Simulation summary

LaTa7O19 (P-6c2), (0001) surface, ending in half a plane of O over O, from the bulk band edges by HSE06 => electron affinity (EA) 5.39 eV
palmierite-type Ba3V2O8, La atom occupying a Ba lattice site, 6c site (0, 0, 0.21) by HSE06 (remark: further charges may be stable) => (+/0) thermodynamic transition level above the valence band edge 4.22 eV, (+/0) thermodynamic transition level below the conduction band edge 1.16 eV